First-principles data

MnN2Nd2 [I4/mmm, #139] by SCAN (remark: 4f moments left out) => largest atomic moment 3.09 μB, magnetisation 0.00 T, size of the spin polarisation at Fermi level 0.00 %, lead of parallel spins over the best other order -23 meV per magnetic atom
MoO4Ta [I41md, #109] by r2SCAN+U => largest atomic moment 1.70 μB, magnetisation 0.00 T, lead of parallel spins over the best other order -11 meV per magnetic atom